According to SevenNet-l3i5 (machine-learned potential), YbMgGe (Pnma) has an energy of formation of -0.60 eV/atom.

At the DFT (r2SCAN) level, a neutral nitrogen-site vacancy (site 2 of 2) in Ti8C2N3 (#12) (26-atom cell) shows a mean outward shift of the defect site's first shell of neighbours of 0.057 Å and a largest shift of a host atom of 0.074 Å.

According to DFT (r2SCAN), oxygen-site selenium (4-fold site) in orthorhombic magnesium metasilicate perovskite (1 in 24) has a substitution energy of 8.76 eV.

At the DFT (r2SCAN) level, a neutral cobalt-site vacancy (site 2 of 4) in TiTaIr2Co4 (#25) (32-atom cell, from the pure elements) shows a defect formation energy of 0.94 eV.